Computed values

| compound | space group | theory | result |
|---|---|---|---|
| MnCu3Se4 | P-43m | r2SCAN | asymmetry parameter of the electric field gradient at Se 0.00 |
| BaTaO3 | Pm-3m | r2SCAN | optical absorption per unit volume of a small spherical particle in water between 400 and 700 nm 17 μm²/μm³; optical absorption per unit volume of a small spherical particle in water between 700 and 1350 nm 49 μm²/μm³ |
| SiSe2 | P-4m2 | r2SCAN+rVV10 | density-of-states mass of conduction electrons 1.4 m_e; conduction-band effective DOS at room temperature 4.2e+19 cm^-3; energy offset of the second conduction band from the first 0.04 eV; effective hole mass 0.79 m_e; m_dh* 4.0 m_e; N_V (300 K) 2e+20 cm^-3 |
| YCeO2Te | I4mm | r2SCAN | magnetic moment per atom 0.2 μB/atom |